Calculated properties

tetragonal MnF₂(100)/monoclinic Pb₂O₃(101̄) junction | r2SCAN+rVV10 with HSE06 band edges | valence band lineup (MnF₂ measured from Pb₂O₃) 0.0122 eV | conduction band lineup (MnF₂ measured from Pb₂O₃) 2.84 eV
Pna21 CdP2(110) on P4/nmm LaCuOSe(101) | r2SCAN+rVV10 with HSE06 band edges | valence band lineup (CdP₂ measured from LaCuOSe) 0.0595 eV | conduction band lineup (CdP₂ measured from LaCuOSe) -0.447 eV